DFT results

Cl–H bond scission of HCl* to Cl* + H* over the Al/Rh termination of RhAl(110); RPBE//rev-vdW-DF2; Ea from the adsorbed reactant: 0.25 eV; ETS relative to the gas-phase reactant: 0.25 eV
gas-phase reaction Hf(CH3)2Cp2 + cyclo[NHSiH2NHSiH2] → Hf(cyclo[NSiH2NHSiH2])(CH3)2Cp + CpH, second reactant: a molecular model of a silazane ring of two Si; surface modeled: silicon nitride; transition-state theory with Eckart tunneling on ωB97M-V//ωB97X-D3(BJ) (remark: not checked against measurements; a structure keeps a stray imaginary mode); base-10 logarithm of the high-pressure-limit probability of reaction per collision at 100 °C: -23.1; base-10 logarithm of the high-pressure-limit probability of reaction per collision at 200 °C: -19.6; base-10 logarithm of the high-pressure-limit probability of reaction per collision at 300 °C: -17.2; base-10 logarithm of the high-pressure-limit probability of reaction per collision at 400 °C: -15.6
gas-phase abstraction Ir(MeCp)(chd) + CH3 → Ir(cyclo[C(CH2)CHCHCHCH])(chd) + CH4, chd: 1,3-cyclohexadiene; ωB97M-V//ωB97X-D3(BJ) (remark: this method missed its lab check on transition metals' reaction enthalpies); ΔH of reaction at 298 K: -49.5 kJ/mol; Gibbs free energy change for the reaction at 100 °C and 1 bar: -46.6 kJ/mol; Gibbs free energy change for the reaction at 200 °C and 1 bar: -45.7 kJ/mol; Gibbs free energy change for the reaction at 300 °C and 1 bar: -44.7 kJ/mol; Gibbs free energy change for the reaction at 400 °C and 1 bar: -43.7 kJ/mol
wurtzite-structure GaN containing 16.7 at.% zinc and 16.7 at.% zirconium relative to total cations, (0001) film, 0% epitaxial strain, one Ga32Zn8Zr8N48 SQS supercell; DFT-r2SCAN (remark: not checked against measurements); a lattice parameter: 3.274 angstrom; unit-cell edge c: 5.228 angstrom
hexagonal La2O3 [P-3m1], vacancy of O next to interstitial H, charge -2, spin 3/2, on the O site with 4 La at a mean 2.39 Å, about C3v symmetry, nucleus: La with 6 O at 2.41 to 2.78 Å, with the most spin; r²SCAN on HSE06 geometries (remark: hardly checked against measurements for such a metal; the ground state is unsure; the orbital term is left out, and may be large; the isotropic part lacks core polarization); ¹³⁹La isotropic hyperfine coupling constant: 178 MHz; ¹³⁹La dipolar hyperfine term A_dip (A∥ = A_iso + 2A_dip): 4.23 MHz
gas-phase reaction WMe6 + NH3 → WMe5(NH2) + CH4; CCSD(T)//PBE0-D3(BJ) (remark: not checked against measurements); enthalpy change of the reaction at 298 K: -92.6 kJ/mol
single-layer h-BN (no substrate) with Ga_B next to V_N; DFT-HSE06 (remark: not checked against measurements); binding energy (positive = bound) for neutral pair from neutral constituents: 3.87 eV
Cu (fcc) sigma-9 (221)[1-10] symmetric tilt boundary containing Pd, 0.77 nm² per solute atom; DFT-r2SCAN (remark: this method missed its lab check); segregation energy at the most stable site, relative to a substitutional site in bulk Cu (negative = favorable segregation): -0.11 eV
otherwise H-passivated Si(001)-(2×1) surface, band of the antisymmetric Si-H stretch of SiH2 bonded to Cl and Ge (one mode per cell) at the reacting site after the step SiH2Cl2(g) → SiH2Cl* + Cl* (at the two atoms of one dimer (bare Si and bare Ge)), 2.4 nm² per periodic cell; DFT-PBEsol (remark: not checked against measurements; the product may have lower forms; rough, from few k-points); per-cell infrared absorption intensity summed over x and y in the surface plane: 100 km/mol
cobalt monosilicide (CoSi) [P213], isolated 0.66 nm thick (100) slab, 12-atomic-layer slab, both surfaces Co/Si-terminated and cut 0.87 Å above the next Co/Si layer, ordered O adlayer on the top surface at 5.2 atoms/nm²; PBEsol on rescaled r²SCAN geometries (remark: not checked against measurements); surface binding energy per adsorbed O atom with respect to ½ O2 (negative if favourable, not ZPE-corrected): -2.75 eV
(101)-oriented α-cristobalite SiO2 with surface concentrations of 2.4 × 10¹⁴ OSi(CH3)3/cm² and 2.4 × 10¹⁴ OH/cm², C atom (in C4F6; bonded to F and 2 C, and to Si of the surface) of reacted hexafluorobutadiene (turned into C5H3F6 (with CH3 from the slab, on Si)), θ = 0.61 nm⁻²; r²SCAN on r²SCAN+rVV10 geometries (remark: one of several forms of this termination; other products may be lower); atoms-in-molecules (AIM) charge on C in the ground state: 0.06 e; net Bader charge of the core-ionized carbon atom, core-hole charge included: -0.64 e; gain in QTAIM electron population of the adsorbate due to the core hole (exaggerates the charge transfer): 0.35
wurtzite-structure GaN containing 25 at.% magnesium and 25 at.% germanium relative to total cations, zero stress, single Ga24Mg12Ge12N48 SQS, monodomain state; DFT (LDA) (remark: the same calculation in r2SCAN+rVV10 missed its lab check); d33 piezoelectric coefficient: 4.2 pm/V; d31 piezoelectric coefficient: -2.0 pm/V; d15 piezoelectric coefficient: -3.8 pm/V; d33,f of a substrate-clamped film along the c axis: 3.01 pm/V
elementary step AlH2F* + * → AlH2* + F* on W(110); harmonic transition-state theory on rev-vdW-DF2 (remark: this method missed its lab check on barriers); log10 of the rate constant of the forward reaction in s⁻¹ at 200 °C: 0.1; log10 of the rate constant of the forward reaction in s⁻¹ at 300 °C: 2.3; log10 of the rate constant of the forward reaction in s⁻¹ at 400 °C: 3.8; log10 kb (s⁻¹ per site, unit coverages) at 300 °C: 10.8; log10 of the reaction probability per gas-surface collision at 300 °C: 0.0
amorphous In-Ga-Zn-O (In:Ga:Zn = 2:1:2), O atom (neighbours Ga at 1.80 Å (which has 4 O), In at 2.11 Å (5 O), In at 2.17 Å (5 O); 1.6 Å from the defect) at an O vacancy (charge +2; the missing O was bonded to 2 In, 1 Ga and 1 Zn; nearest metals Zn at 2.0 Å, Ga at 2.4 Å, In at 2.4 Å, In at 2.4 Å and Zn at 3.2 Å), spectral broadening 1 eV, measured ZnO peak used as the energy calibration standard; LAK with a full core hole on r²SCAN geometries (remark: not checked against measurements; a learned potential made the glass; includes a lasting rearrangement of the glass); oxygen K-edge photoabsorption cross section at peak 1 of 4: 1.07 Mb; O K-edge XANES peak height (absolute cross section, 2nd of 4 peaks): 0.83 Mb; O K-edge XANES peak cross-section (peak 3 of 4): 0.47 Mb; O K-edge XAS peak cross-section (peak 4 of 4): 0.55 Mb
clean Mo(110), C atom (in C4H12NSi; bonded to 3 H and Si; C-Si 1.91 Å) of reacted SiMe3(NMe2) (split into C4H12NSi (on Mo) and CH3 (on Mo)), θ = 0.89 nm⁻²; RPBE ΔSCF on r²SCAN+rVV10 geometries (remark: not checked against measurements; other products may be lower); C 1s core-electron binding energy shift (ΔCEBE) from C with 3 H and one Si as bonded neighbours in an isolated DMATMS molecule, adsorbate-free work function added: -1.21 eV
wurtzite-structure AlN containing 16.7 at.% magnesium and 16.7 at.% titanium relative to total cations, film orientation (0001), +1% biaxial strain, single quasi-random Al32Mg8Ti8N48 supercell, mono-domain; DFT-r2SCAN (remark: the same calculation in r2SCAN+rVV10 missed its lab check); d33,f (clamped film, out-of-plane): 9.31 pm/V